{"compound": "Pd4Au", "space_group": "No. 87", "method": "r2SCAN meta-GGA", "calculated density [g/cm3]": 13.39, "energy relative to the most stable decomposition products [meV per atom]": 4, "E_coh per atom [eV/atom]": 4.01, "DOS at EF [per eV per atom]": 1.21}
{"compound": "SrCu4P3", "space_group": "P4/mmm", "method": "r²SCAN+rVV10", "calculated density [g/cm3]": 5.96, "energy relative to the most stable decomposition products [meV per atom]": 5, "E_coh per atom [eV/atom]": 4.11, "DOS at EF [per eV per atom]": 0.27}
{"compound": "Cs4InI5", "space_group": "I4", "method": "r²SCAN+rVV10", "calculated density [g/cm3]": 4.00, "energy relative to the most stable decomposition products [meV per atom]": 56, "E_coh per atom [eV/atom]": 2.79}
{"compound": "AgIn2AsTe2", "space_group": "No. 119", "method": "r²SCAN+rVV10", "calculated density [g/cm3]": 5.85, "energy relative to the most stable decomposition products [meV per atom]": 12, "E_coh per atom [eV/atom]": 3.08}
{"compound": "Sr2SiS4", "space_group": "P21/m", "experiment": "density 3.23 g/cm³ (monoclinic, X-ray density)", "method": "r²SCAN+rVV10", "calculated density [g/cm3]": 3.26, "energy relative to the most stable decomposition products [meV per atom]": -65, "E_coh per atom [eV/atom]": 4.84}
{"compound": "Sr2Bi2O2Te3", "space_group": "No. 12", "method": "r2SCAN meta-GGA", "calculated density [g/cm3]": 6.49, "energy relative to the most stable decomposition products [meV per atom]": -39, "E_coh per atom [eV/atom]": 3.82}
{"compound": "Ta3Os2", "space_group": "No. 35", "method": "r2SCAN meta-GGA", "calculated density [g/cm3]": 18.70, "energy relative to the most stable decomposition products [meV per atom]": 16, "E_coh per atom [eV/atom]": 8.39, "DOS at EF [per eV per atom]": 0.63}
{"compound": "Lu7Y8CuO16(O2)8", "space_group": "No. 1", "method": "r2SCAN meta-GGA", "calculated density [g/cm3]": 6.95, "energy relative to the most stable decomposition products [meV per atom]": 56, "E_coh per atom [eV/atom]": 6.30}
{"compound": "Hg8Cd3MoTe12", "space_group": "No. 1", "method": "r²SCAN+rVV10", "calculated density [g/cm3]": 7.18, "energy relative to the most stable decomposition products [meV per atom]": 107, "E_coh per atom [eV/atom]": 2.07, "DOS at EF [per eV per atom]": 0.04}
{"compound": "Zr4O5N2", "space_group": "No. 108", "method": "r2SCAN meta-GGA", "calculated density [g/cm3]": 5.97, "energy relative to the most stable decomposition products [meV per atom]": 1, "E_coh per atom [eV/atom]": 7.36}
{"compound": "Sc16Cu32Ga15Si", "space_group": "Im-3m", "method": "r2SCAN meta-GGA", "calculated density [g/cm3]": 6.92, "energy relative to the most stable decomposition products [meV per atom]": 28, "E_coh per atom [eV/atom]": 4.09, "DOS at EF [per eV per atom]": 0.36}
{"compound": "Tl3InS2", "space_group": "No. 157", "method": "r²SCAN+rVV10", "calculated density [g/cm3]": 7.82, "energy relative to the most stable decomposition products [meV per atom]": 71, "E_coh per atom [eV/atom]": 3.05}